interstitial H near the Si4O5N2/Si(001) interface, 0.0 Å into amorphous Si4O5N2 from interface 1, bonded to 1 Si at charge +1 and to 1 Si at charge -1, EF at the Si VBM, H2 molecule reference by hybrid DFT (HSE06) (remark: one site in one model; includes a wider rearrangement of the stack; its rebonding leaves an atom further out short of a bond; not checked against measurements) => formation energy of the 0 charge state 0.27 eV